Crystal  Symmetry  Functional  Lowest optical phonon frequency at Γ (imaginary shown as negative) [cm-1]
C5Si9  R3m  MACE-MPA-0 (machine-learned potential)  63.49